{"compound": "orthorhombic Li2In3Ge3", "space_group": "Imm2, #44", "system": "(110) slab", "method": "DFT-PBEsol", "E_vac − EF [eV]": 3.87}
{"compound": "cubic MgPtSn", "space_group": "F-43m, #216", "method": "DFT-r2SCAN", "net magnetization [μ_B/atom]": 0.00}